Computed values

monoclinic HfO$_2$ (space group P2$_1$/c), Y$_{Hf}$–Sc$_{Hf}$ pair, charge -1, spin 1/2, about C1 symmetry, nucleus: O with 3 Hf at 2.04 to 2.18 Å, 2.7 Å from the atom with the most spin | HSE06 (remark: this charge is never the stable one; the sign means little, as η is near 1) | ¹⁷O C$_Q$ -1.50 MHz | electric field gradient asymmetry parameter 0.95
ordered Hf$_{0.5}$Zr$_{0.5}$O$_2$ (space group Pc), Ta$_{Hf}$–La$_{Zr}$ pair, polar orthorhombic phase, Hf and Zr in alternate (001) planes, charge -1, spin 1/2, about C1 symmetry, nucleus: O with 1 Ta at 2.14 Å, 2 Zr at 2.14 to 2.29 Å and 1 Hf at 2.20 Å, 2.14 Å from the atom with the most spin | HSE06 (remark: the sign means little, as η is near 1) | ¹⁷O C$_Q$ -1.06 MHz | electric field gradient asymmetry parameter 0.94
monoclinic ZrO$_2$ (space group P2$_1$/c), Hf$_{Zr}$–Ga$_{Zr}$ pair, charge 0, spin 1/2, about C1 symmetry, nucleus: O with 3 Zr at 2.05 to 2.21 Å, 2.72 Å from the atom with the most spin | DD-PBE0 on HSE06 geometries (remark: a lower, rearranged state exists; the sign means little, as η is near 1) | ¹⁷O C$_Q$ -1.26 MHz
α-Al$_2$O$_3$, Y$_{Al}$–Ga$_{Al}$ pair, charge -1, spin 1/2, about C1 symmetry, nucleus: O with 2 Al at 1.74 to 1.83 Å, 1 Ga at 2.04 Å and 1 Y at 2.20 Å, 2.04 Å from the atom with the most spin | r²SCAN on HSE06 geometries (remark: this charge is never the stable one) | ¹⁷O C$_Q$ 2.42 MHz | atomic spin population (Voronoi partitioning) 0.131 electrons